Calculated properties

orthorhombic silicon monotelluride (SiTe) (No. 36), uniaxial strain ε = +0.75% along [001] by rev-vdW-DF2 (remark: doubtful) -> hole effective mass (harmonic mean over directions) 0.347 m_e
orthorhombic Au<sub>2</sub>K<sub>2</sub>Te<sub>4</sub>Ti (No. 21) by r²SCAN -> hole effective mass (harmonic mean over directions) 0.564 m_e, median ħω of optical transitions 2.883 eV
trigonal Li<sub>2</sub>Nb<sub>6</sub>O<sub>30</sub>Ti<sub>7</sub> (No. 143) by GGA-PBEsol (remark: doubtful) -> hole effective mass (harmonic mean over directions) 3.346 m_e
orthorhombic CsPo (No. 55), +3% (001) biaxial strain, out-of-plane dimension fixed by TASK -> hole effective mass (harmonic mean over directions) 0.826 m_e